{"compound": "HfZrSnSe6", "space_group": "P3m1", "method": "r²SCAN", "density [g/cm³]": 6.335, "mean distance to the nearest neighbour [Å]": 2.766, "lattice constant a [Å]": 4.650, "lattice constant c [Å]": 12.07, "mean distance from the Se site to its first shell of neighbours [Å]": 3.129}
{"compound": "ZrB", "space_group": "Pnma", "system": "on the lattice of TiB", "method": "LDA", "density of states within about 0.2 eV of the Fermi level [states/eV per atom]": 0.527}
{"compound": "manganese monoboride", "space_group": "Cmcm", "system": "(010) in-plane biaxial strain of -1.6%", "method": "PBEsol", "density of states within about 0.2 eV of the Fermi level [states/eV per atom]": 0.683, "mean Fermi velocity [10⁵ m/s]": 2.564, "spin polarisation near the Fermi level [%]": 22.73, "largest spin moment on one atom [μB]": 1.511, "energy relative to the unstrained cell [meV/atom]": 7.343, "mean in-plane stress, positive in tension [GPa]": -8.954}
{"compound": "FeNi2", "space_group": "P-3m1", "method": "PBEsol", "remark": "without LO-TO splitting", "top optical phonon [cm⁻¹]": 298}
{"compound": "DyCu2Pb", "space_group": "Fm-3m", "method": "PBEsol", "volume [Å³ per atom]": 18.3}
{"compound": "CsCdInP2", "space_group": "C2/m", "method": "PET-MAD-S 1.6 (machine-learned potential)", "lowest optical phonon at the zone centre (negative if imaginary) [cm⁻¹]": 35.80}
{"compound": "LiP3O8", "space_group": "C2/m", "method": "r²SCAN", "mean distance from the P site to its first shell of neighbours [Å]": 1.602}
{"compound": "AuNa2AsS4", "space_group": "Pmn21", "method": "r²SCAN", "volume [Å³ per atom]": 23.3}
{"compound": "Ir5Au", "space_group": "P4/mmm", "method": "PET-OMAD-S (machine-learned potential)", "elastic constant C44 [GPa]": 136.9, "Poisson's ratio (Hill average)": 0.282, "longitudinal speed of sound in a polycrystal [km/s]": 4.822, "transverse speed of sound in a polycrystal [km/s]": 2.655, "elastic Debye temperature [K]": 361.2}
{"compound": "TaWCo6", "space_group": "Pmm2", "system": "(001) in-plane biaxial strain of -1%", "method": "PBEsol", "net moment [μB per atom]": 0.29}
{"compound": "LaZnGe", "space_group": "P6_3/mmc", "system": "in the CaZnGe lattice", "method": "r²SCAN", "mean distance to the nearest neighbour [Å]": 2.709, "mean distance from the La site to its 12 nearest neighbours [Å]": 3.210}
{"compound": "dimolybdenum phosphide", "space_group": "I4/mcm", "method": "SG4", "lowest optical phonon at the zone centre (negative if imaginary) [cm⁻¹]": 147.6}
{"compound": "epsilon-tricobalt nitride", "system": "(10-10) in-plane biaxial strain of -0.8%", "method": "HSE06", "calculated band gap [eV]": 0.00}
{"compound": "AgTeS2", "space_group": "Pmn2_1", "system": "+2% biaxial strain parallel to (010), zero out-of-plane strain", "method": "HISS+SOC", "calculated band gap [eV]": 0.00}
{"compound": "Sc5Ru4Ga", "space_group": "P4/mmm", "method": "PET-OMat-S (machine-learned potential)", "energy of formation [eV per atom]": -0.57}
{"compound": "Tl2SnF2Cl4", "space_group": "C2/m", "method": "vdW-DF-cx", "calculated band gap [eV]": 2.78}